Calculated properties

LAK run on titanium molybdenum nitride TiMoN2 (No. 156), In on the Mo site (In_Mo) (site 2 of 2), 1 out of 8 finished: density of states within about 0.4 eV of the Fermi level = 0.504 states/eV per atom
PW91 run on ordered Hf0.6Zr0.4N (No. 12), O on the N site (O_N) (site 3 of 3), dopant: O, 20% finished: density of states within about 0.4 eV of the Fermi level = 0.331 states/eV per atom
PBE+D3(BJ) run on niobium tungsten molybdenum sulfide NbW2MoS8 (No. 187), Sb on the S site (Sb_S) (site 4 of 4), dopant: Sb, 12.5% (remark: doubtful) finished: density of states within about 0.4 eV of the Fermi level = 0.118 states/eV per atom
SCAN run on Cu-Ga-Sn compound Cu6GaSn (No. 187), neutral H in an interstitial position (H_i), simulation box of 24 atoms finished: density of states within about 0.4 eV of the Fermi level = 0.274 states/eV per atom
DFT (PBEsol) run on indium aluminum phosphide In2AlP3 (No. 164), Ge on the Al site (Ge_Al), 1 out of 4 finished: density of states within about 0.4 eV of the Fermi level = 0.402 states/eV per atom
DFT-LDA run on titanium niobium nitride Ti4NbN5 (No. 71), O on the N site (O_N) (site 3 of 3), dopant: O, 10% finished: density of states within about 0.4 eV of the Fermi level = 0.408 states/eV per atom
GFN1-xTB (tight binding) run on Ge15P (No. 166), near pair finished: density of states within about 0.4 eV of the Fermi level = 0.066 states/eV per atom, interaction energy of the pair (negative for attraction) = -0.864 eV
WC run on HfMoCO (P3m1), Nb substituting for Hf, 25% Nb finished: density of states within about 0.4 eV of the Fermi level = 0.426 states/eV per atom
DFT (PBEsol) run on copper telluride CuTe, neutral missing Te atom (v_Te) in a sheet, simulation box of 32 atoms finished: density of states within about 0.4 eV of the Fermi level = 0.388 states/eV per atom
r2SCAN meta-GGA run on Cu-Ga-Al compound CuGaAl (No. 216), neutral missing Ga atom (v_Ga), simulation box of 24 atoms finished: density of states within about 0.4 eV of the Fermi level = 0.291 states/eV per atom
DFT (PBEsol) run on C54 TiSi2 (Fddd) finished: density of states within about 0.4 eV of the Fermi level = 0.350 states/eV per atom
DFT (PBEsol) run on TaMoN2 (P3m1), W substituting for Mo (site 2 of 2), 1 in 8 finished: density of states within about 0.4 eV of the Fermi level = 0.313 states/eV per atom